First-principles data

[r²SCAN] Hf5O9S in P21/c: mean atomic volume = 12 A^3/atom
[r²SCAN+rVV10] AcSCl in F-43m: mean atomic volume = 29 A^3/atom
[r²SCAN] BaNiPtInGe in P4/nmm: mean atomic volume = 21 A^3/atom
[r²SCAN+rVV10] ordered Ga0.5Al0.5Sb0.5As0.5 in I212121: mean atomic volume = 26 A^3/atom